Calculated properties

MgHgCd2S4 in I-42m, tetragonal was studied in DFT-r2SCAN, where its net magnetic moment equals 0.00 μB/atom.
LiAlSiS4 in I-4, tetragonal was studied in DFT-HSE06, where its calculated least direct gap equals 4.61 eV.
Within DFT-r2SCAN, CsVN2(010) surface in C2/c, monoclinic is found to have an ionization energy of 3.50 eV.
Within r2SCAN+rVV10, Bi3Sb6Te in R3m, rhombohedral is found to have a plasma frequency along a of 5.16 eV, a plasma frequency along b of 5.16 eV, a plasma frequency along c of 3.51 eV and a highest plasma frequency of any direction of 5.16 eV.
The (110) surface of Ti3Mo5Rh2 in P4/mmm was studied in DFT-r2SCAN, where its work function equals 4.43 eV.
PbMnVO5 in Pbam, orthorhombic was studied in DFT-r2SCAN, where its largest atomic moment equals 3.15 μB, its magnetisation equals 0.00 T and its lead of parallel spins over the best other order equals -70 meV per magnetic atom.
MnGe2O6 in P42/mnm, tetragonal (temperature: 300, grain: 20) was studied in r2SCAN+U (remark: without scattering by spins), where its lattice thermal conductivity in its best direction at 300 K by the Boltzmann equation in r2SCAN+U equals 46.43 W/(m K), its mean lattice thermal conductivity with one isotope of each element at 300 K by the Boltzmann equation in r2SCAN+U equals 39.17 W/(m K), its lattice thermal conductivity along a at 300 K by the Boltzmann equation in r2SCAN+U equals 33.01 W/(m K), its lattice thermal conductivity along b at 300 K by the Boltzmann equation in r2SCAN+U equals 33.01 W/(m K) and its lattice thermal conductivity along c at 300 K by the Boltzmann equation in r2SCAN+U equals 46.43 W/(m K).
Within r2SCAN+rVV10, Zn3TeS2 in Cmc21, orthorhombic is found to have a net magnetic moment of 0.00 μB/atom.
Within Boltzmann equation in PET-MAD, on a structure that the potential relaxed and DFT didn't, Be4TeSe3 in P-43m (temperature: 300, grain: 20) is found to have a mean lattice thermal conductivity in grains of 20 nm at 300 K by the Boltzmann equation in a learned potential of 7.32 W/(m K).
Within r2SCAN+rVV10, NH4K3Na3Tl3Be4InAlF22 in P1 is found to have a density of 4.34 g/cm³, an energy above competing phases of 16 meV/atom and a cohesive energy of 4.44 eV/atom.
ZrSnS(101) surface in P4/nmm, tetragonal was studied in r2SCAN+rVV10, where its work function equals 4.69 eV.
TiTaB2(010) surface in Pmc21, orthorhombic was studied in DFT-r2SCAN, where its surface energy equals 3.34 J/m2.
GaSCl in Pnnm was studied in HSE06+D3, where its calculated least direct gap equals 4.37 eV, its density equals 3.26 g/cm³ and its energy above competing phases equals -23 meV/atom.
Within DFT-r2SCAN, Ge3SiO8 in Cmmm, orthorhombic is found to have a bulk modulus of 266 GPa.
K3V5O14 in P-1, triclinic was studied in r2SCAN+rVV10, where its density equals 3.16 g/cm³, its energy above competing phases equals 24 meV/atom and its cohesive energy equals 5.61 eV/atom.
Within DFT-r2SCAN, Fe2Si3 in P-4c2, tetragonal is found to have a volume of 11.7 Å³/atom.
Within HSE06 with spin-orbit coupling, Ag3VO4 in I-42m, tetragonal is found to have an inversion energy by HSE06 (negative if inverted) of 2.31 eV, a band gap by HSE06 with spin-orbit coupling of 1.97 eV and a topological band gap by HSE06 of 0.00 eV.
Within DFT-r2SCAN, tetragonal V2O(PO4) is found to have a bulk modulus of 178 GPa.
Within HSE06 with spin-orbit coupling where it matters, over all directions, GaAl2Si4As3 in R3m, rhombohedral is found to have a mean electron effective mass of 0.36 m_e.
Within DFT-r2SCAN, La2Cd17 in R-3m, rhombohedral is found to have a net magnetic moment of 0.00 μB/atom.
Within DFT-HSE06, La3CI6 in P-1, triclinic is found to have a calculated least direct gap of 1.11 eV.
Within r2SCAN+U+rVV10, Cu(BF4)F in P21/c is found to have a largest atomic moment of 0.79 μB, a magnetisation of 0.00 T and a lead of parallel spins over the best other order of -11.5 meV per magnetic atom.
Zn2MnO3 in Cc was studied in r2SCAN+U, where its shear modulus equals 35 GPa and its Young's modulus equals 96 GPa.
Within DFT-r2SCAN, Mn3Te in Cmcm, orthorhombic (remark: the magnetic order is undecided) is found to have a largest atomic moment of 4.25 μB, a magnetisation of 0.45 T, a size of the spin polarisation at Fermi level of 41 % and a lead of parallel spins over the best other order of -106 meV per magnetic atom.
Within HSE06, on the structure from r2SCAN+U, of the electrons alone, at long wavelengths, Cu2Ge3O8 in C2/m, monoclinic is found to have a birefringence of 0.141 and a refractive index of 1.968.
Within Boltzmann equation in r2SCAN, pyrite-type NiSe2 in Pa-3, cubic (remark: without scattering by spins) is found to have a ratio of the best direction's lattice thermal conductivity to the worst's at 300 K by the Boltzmann equation in r2SCAN of 1.00, a lattice thermal conductivity in its worst direction at 300 K by the Boltzmann equation in r2SCAN of 9.26 W/(m K) and a mean lattice thermal conductivity in r2SCAN at 300 K of 9.3 W/(m K).
Ca3ReN3(111) surface in Cmcm, orthorhombic was studied in DFT-r2SCAN, where its work function equals 3.15 eV.
Bi2Ti2O7 in Fd-3m, cubic was studied in r2SCAN+rVV10, where its density equals 7.62 g/cm³, its energy above competing phases equals 54 meV/atom and its cohesive energy equals 5.61 eV/atom.
In the lab, BeSiN2 (Pna21) shows a density of 3.24 g/cm³ (298 K, X-ray). orthorhombic BeSiN2 in Pna21, orthorhombic was studied in DFT-r2SCAN, where its density equals 3.24 g/cm³, its energy above competing phases equals -143 meV/atom and its cohesive energy equals 5.91 eV/atom.
Within DFT-r2SCAN, SrBiGaTiO6 in Pm, monoclinic is found to have a volume of 13.0 Å³/atom.
Within r2SCAN, with independent particles, LaNiC2 in Amm2, orthorhombic is found to have a film's extinction coefficient k at 248 nm of 1.41 and a film's refractive index n at 248 nm of 2.09.
Li3Y4MgSn4Bi4 in P-4m2, tetragonal was studied in r2SCAN+rVV10, for the best-conducting or the mean polarisation (remark: above a zero of ε1 at 1.75 eV that is too damped to count), where its energy of the lowest plasmon for the best-conducting or the mean polarisation equals 13.79 eV.